Crystal, System, Theory, Remark, Transition level above valence band of GaN (+3/+1) [eV]
nitrogen vacancy (V_N) in the vicinity of the Al₂O₃/GaN(0001) interface, "1.5 Å into the GaN from interface 1, the Ga face, (0001), of GaN against Al2O3, at a site bonded to 4 Ga", r2SCAN, one site in one model; the defect moves or rebonds away from this site; includes a wider rearrangement of the stack; not converged with the cell's size; the same calculation in HSE06 missed its lab check, 0.87